DFT results

Task: estimate the LDA result for K2MgCrF6 (I4/mmm).
Answer: magnetic moment per atom 0.40 μ_B/atom